DFT results

At the PBE level, the (110) α-tin monosulfide surface in Pnma, No. 62 (7.6 Å slab) shows an ionization energy of 5.13 eV. Experiment gives SnS (Pnma) an ionisation energy of 4.71 eV (single crystal, 300 K, XPS).